Simulation summary

RuPt2NiAl4 in Cmmm; PBEsol; lowest optical phonon at the zone centre (negative if imaginary) 81.54 cm⁻¹
CdHg5Se3Te3 in P3m1; Stillinger-Weber (force field); lowest optical phonon at the zone centre (negative if imaginary) 20.22 cm⁻¹
tetragonal intermetallic CdZrNi2 in P4/mmm, #123; r2SCAN; lowest optical phonon at the zone centre (negative if imaginary) 101.0 cm⁻¹; resistivity from phonons at 300 K (in the basal plane) 27.44 μΩ cm; resistivity from phonons at 300 K (along c) 32.68 μΩ cm; electron-phonon coupling constant λ 0.649; electrons' mean free path at 300 K 4.182 nm
trigonal intermetallic IrAg2CuAl4 in P3m1, #156, +1.6% uniaxial strain parallel to [11-20]; PET-MAD-S 1.6 (machine-learned potential); lowest optical phonon at the zone centre (negative if imaginary) 41.55 cm⁻¹
rhombohedral intermetallic TiTa4 in R-3m, #166; HISS; lowest optical phonon at the zone centre (negative if imaginary) 67.50 cm⁻¹
triclinic RbCdSbBr3Cl3 in P1, #1, -0.8% uniaxial strain parallel to [100]; PBEsol; lowest optical phonon at the zone centre (negative if imaginary) 25.06 cm⁻¹; mean electronic relative permittivity 3.476; long-wavelength refractive index (mean over directions) 1.865
rhombohedral carbon dioxide in R-3m, #166, pressure: 6 GPa; HSE06+D3; lowest optical phonon at the zone centre (negative if imaginary) 228.5 cm⁻¹
Mg2CdZnTe4 in P-4m2, +2% biaxial strain in the (110) plane; PBEsol; lowest optical phonon at the zone centre (negative if imaginary) 33.68 cm⁻¹; mean electronic relative permittivity 7.208; long-wavelength refractive index (mean over directions) 2.685
orthorhombic intermetallic Rh3PtAl4 in Pmmm, #47; HSE06; lowest optical phonon at the zone centre (negative if imaginary) 96.92 cm⁻¹
rock-salt ScS in Fm-3m, -2.25% uniaxial strain along [001]; PBEsol; lowest optical phonon at the zone centre (negative if imaginary) 318.9 cm⁻¹
orthorhombic Ba4SeS2Te in Pmmm, #47, uniaxial [001] strain of +1.5%, laterally clamped; r2SCAN; lowest optical phonon at the zone centre (negative if imaginary) 37.78 cm⁻¹; mean electronic relative permittivity 4.701; long-wavelength refractive index (mean over directions) 2.168
orthorhombic NaYSeTe in I212121, #24, +1.6% (001) biaxial strain; r2SCAN; lowest optical phonon at the zone centre (negative if imaginary) 57.80 cm⁻¹; mean electronic relative permittivity 5.136; long-wavelength refractive index (mean over directions) 2.266
rhombohedral COSe in R3m, #160; PET-OMat-S+D3(BJ) (machine-learned potential); lowest optical phonon at the zone centre (negative if imaginary) 98.78 cm⁻¹
rhombohedral lithium scandium niobium oxide (LiSc2NbO6) in R3, #146, +4.5% (0001) biaxial strain; PBEsol0+SOC; lowest optical phonon at the zone centre (negative if imaginary) 149.5 cm⁻¹
cubic perovskite cesium magnesium trichloride, pressure: 4 GPa; r2SCAN; lowest optical phonon at the zone centre (negative if imaginary) 100.5 cm⁻¹; mean electronic relative permittivity 2.990; long-wavelength refractive index (mean over directions) 1.729; birefringence (extraordinary less ordinary index) 0.000
rhombohedral ordered In0.25Ga0.75N in R3m, #160, shear strain of +1.5% between the [1-100] and [11-20] directions; HSE06; lowest optical phonon at the zone centre (negative if imaginary) 78.68 cm⁻¹